Computed values

| compound | symmetry | case | method | E_vac − E_VBM [eV] |
|---|---|---|---|---|
| ordered AlSb0.5As0.5 | No. 122 | (110) surface | r²SCAN+rVV10 | 5.3 |
| Ba2CuO3 | No. 71 | (001) surface | DFT-r2SCAN | 2.0 |
| Ga4SiO8 | No. 12 | (20-1) surface | DFT-r2SCAN | 8.2 |